orthorhombic Zn₃Ag₈Ca₃ (Immm, No. 71) | DFT-r2SCAN | absorptive part of the interband relative permittivity at 0.5 eV: 112 | absorptive part of the interband relative permittivity at 0.75 eV: 78 | absorptive part of the interband relative permittivity at 1 eV: 45 | absorptive part of the interband relative permittivity at 1.25 eV: 27 | absorptive part of the interband relative permittivity at 1.5 eV: 18 | absorptive part of the interband relative permittivity at 2 eV: 8.4
tetragonal Mn₂Ba₃S₇ (I4/mmm, No. 139) | DFT-r2SCAN | magnetic moment per atom: 0.5 μ_B/atom
orthorhombic Al₃Cu₂La (Cmcm, No. 63) | DFT-r2SCAN | Al 3p orbital occupancy per atom: 2.4 | normalized first moment of the occupied Al 3p projected density of states about EF: -3.41 eV
tetragonal AlGaIr₄Sc₂ (P4/mmm, No. 123) | DFT-r2SCAN | absolute value of the nuclear quadrupole coupling constant of aluminum: 0.164 MHz | highest zero-field quadrupole resonance frequency of the Al nuclei: 0.049 MHz
orthorhombic Cu₆La (Pnma, No. 62) | DFT-r2SCAN | plasma frequency: 3.30 eV | rms band velocity at the Fermi level: 3.73 ×10⁵ m/s | ρ·λ: 18.6 ×10⁻¹⁶ Ω m² | lowest plasma frequency ωp: 3.06 eV | maximum plasma frequency: 3.66 eV | resistivity × MFP along the best axis: 15.5 ×10⁻¹⁶ Ω m²
Y3AgAu2 (P4/mmm) | DFT-r2SCAN (remark: metallic, and in good metals electrons carry most of the heat) | electronic contribution to the thermal conductivity at 300 K (Wiedemann–Franz law): 29 W/(m K) | K/μ: 2.64 | longitudinal acoustic velocity: 3.78 km s⁻¹ | shear wave velocity: 1.90 km s⁻¹ | Debye-averaged speed of sound: 2.13 km s⁻¹ | TD: 222 K | κph,min: 0.52 W/(m K)
cubic Fe₄HfSc (F4̄3m, No. 216) | DFT-r2SCAN | Js: 0.94 T | spin polarization at the Fermi level: -1 %
rhombohedral HfAg₃Y₃Te₈ (R3̄m, No. 166) | r2SCAN shifted to the HSE06 gap + SOC | RI (long-wavelength limit): 3.13 | ε∞: 9.81 | 589 nm refractive index: 4.20 | long-wavelength birefringence: 0.150 | birefringence at 589 nm: 0.338 | energy at which direct absorption first reaches 1 per micrometre: 1.37 eV
β-Er₂Si₂O₇ | DFT-r2SCAN | average Bader volume per Er atom: 13.2 Å³ | average Bader volume per Si atom: 2.7 Å³ | average Bader volume per O atom: 15.4 Å³
MgTa2Ir3 (P4/mmm) | DFT-r2SCAN | D(EF) with spin-orbit interaction: 0.62 per eV per atom | binding energy per atom relative to free atoms (SOC included): 6.59 eV/atom
monoclinic AlBiBaSe₄ (P2₁/m, No. 11) | r2SCAN + SOC | hole-band spin splitting: 0.00 meV | linear-in-k valence-band spin-splitting parameter: 0.00 eV Å | spin-orbit-induced spin splitting in the conduction band: 0.00 meV | coefficient α of the linear-in-k spin splitting in the conduction band: 0.00 eV Å
monoclinic CoZnSi₂O₆ (C2/c, No. 15) | r2SCAN+U | hole eff. mass (c direction): 5.9 m0